| Compound | Symmetry | System | Method | Remark | Result | expt. |
|---|---|---|---|---|---|---|
| WMoSeTe3 | - | neutral Mo-on-W antisite in a sheet, 36-atom cell | DFT (PBEsol) | doubtful | electron affinity 3.88 eV | - |
| (001) YAu₃ surface | Pmmn | thickness t = 15.3 Å | hybrid DFT (HSE06) | - | work function 3.55 eV | - |
| TiMoC | R3m | - | PET-OMat-S (machine-learned potential) | doubtful: the cell is unstable against strain in DFT | shear modulus (Hill average) 49.27 GPa; Young's modulus (Hill average) 136.8 GPa; elastic constant C11 338.9 GPa; elastic constant C12 125.7 GPa; elastic constant C13 155.2 GPa; elastic constant C33 286.6 GPa | - |
| CdS | Cm | selenium-for-sulfur substitution (site 4 of 6), 1 of 24 replaced | vdW-DF3-opt1 | doubtful: it includes the strain energy of another functional's geometry | substitution energy 0.29 eV | - |
| CaInAlS₄ | Cmcm | neutral indium on the aluminum site, supercell size: 28 atoms, reference: pure elements | DFT (r2SCAN) | - | formation energy 1.46 eV | - |
| Mg9LaRh3 | P-1 | neutral Rh-on-Mg antisite (next to 8 Mg and 2 Rh), 26-atom cell | rev-vdW-DF2 | - | density of states within about 0.4 eV of the Fermi level 0.664 states/eV per atom | - |
| BaAu₅ | P6/mmm | - | DFT (r2SCAN) | - | density of states within about 0.2 eV of the Fermi level 0.354 states/eV per atom | - |
| Au6Mg5Cu3 | Amm2 | - | hybrid DFT (HSE06) | doubtful: it includes the strain energy of another functional's geometry | formation energy -0.31 eV per atom | - |
| Zr2VCo3 | R-3m | - | DFT (PBEsol) | - | bulk modulus 193 GPa | - |
| Sr₂Mg₄SnGe₃ | P-4m2 | neutral vacancy on the magnesium sublattice (site 3 of 3), 30-atom supercell | rev-vdW-DF2 | - | density of states within about 0.4 eV of the Fermi level 0.314 states/eV per atom | - |
| PbCd₅S₂Se₄ | Cm | neutral vacancy on the selenium sublattice (site 2 of 4), supercell size: 36 atoms, reference: pure elements | DFT (PBEsol) | - | formation energy 2.89 eV | - |
| Pt₂GeSn | Pmmn | - | SevenNet-l3i5 (machine-learned potential) | - | shear modulus (Hill average) 23.97 GPa; Young's modulus (Hill average) 67.53 GPa; Poisson's ratio (Hill average) 0.409; longitudinal speed of sound in a polycrystal 3.522 km/s; transverse speed of sound in a polycrystal 1.385 km/s; elastic Debye temperature 174.2 K | - |
| Ba₅AgZn₄ | P4/mmm | - | HISS | - | calculated band gap 0.00 eV | - |
| (11-20) KLiS surface | P6₃/mmc | thickness t = 10.4 Å | r²SCAN+D3(BJ)-ATM | - | ionization energy 4.44 eV | - |
| Ba2InTe4 | P21/m | - | DFT (r2SCAN) | - | formation energy -1.36 eV per atom | - |
| Ag₂MnSnS₄ | I-4 | - | HSE12s | - | calculated widest gap near the Fermi level 1.930 eV; calculated gap between filled and empty levels 1.930 eV; largest spin moment on one atom 4.501 μB | Ag2MnSnS4 (monoclinic): band gap = 2.0 eV |
| GdTe₃ | - | iodine-for-tellurium substitution (6-fold site) in a sheet, 1 of 24 replaced | DFT (PBEsol) | - | lattice constant a 4.310 Å; height between the outermost atoms 9.057 Å; mean distance from the doped site to its 6 nearest neighbours 3.192 Å; change in area per atom 0.822 % | - |
| (100) CaLa₅Au₆ surface | Immm | thickness t = 7.9 Å | hybrid DFT (HSE06) | - | calculated band gap 0.00 eV | - |
| Ti₃Ir | Fm-3m | neutral boron interstitial defect, 32-atom supercell | mBEEF | - | density of states within about 0.4 eV of the Fermi level 1.296 states/eV per atom | - |
| Ag₂Al | Cm | neutral vacancy on the silver sublattice (site 3 of 4), 36-atom supercell | r²SCAN+D4 | - | density of states within about 0.4 eV of the Fermi level 0.270 states/eV per atom | - |
| (110) ZrNiCuAl surface | F-43m | thickness t = 4.3 Å | mTASK | - | ionization energy 3.57 eV | - |
| InTe | I4/mcm | gadolinium-for-indium substitution (4-fold site), 1 of 16 replaced | hybrid DFT (HSE06) | - | calculated gap between filled and empty levels 0.000 eV | - |
| Hf₆NbC₇ | R-3m | - | r²SCAN+SOC | - | density of states within about 0.4 eV of the Fermi level 0.180 states/eV per atom | - |
| Hf₃Zr₃B₃N₂ | Cm | - | DFT (PBEsol) | - | volume 14.1 Å³ per atom | - |